Calculated properties

At the DFT-PBEsol level, LuLa4Sc3Si4 in C2/m (+1% uniaxial strain along [001]) shows a first-shell Sc bond distance (max.) of 3.080 Å and an average lateral strain of -0.182 %.